We ran r2SCAN+rVV10 on Bi$_{6}$Au$_{5}$ [C2/m] and found that its states at Fermi level with spin-orbit coupling is 0.39 per eV per atom.
We ran r²SCAN on TaNb2Pt3 [Pmma] and found that its states at Fermi level with spin-orbit coupling is 0.44 per eV per atom and its cohesive energy with spin-orbit coupling is 6.66 eV/atom.
When In$_{2}$PdIrMg$_{4}$ [P-6m2] is calculated with r²SCAN, the states at Fermi level with spin-orbit coupling is 0.50 per eV per atom.
When Pa$_{3}$NaK$_{4}$Se$_{8}$ [R-3m] is calculated with r2SCAN+rVV10, the states at Fermi level with spin-orbit coupling is 0.45 per eV per atom.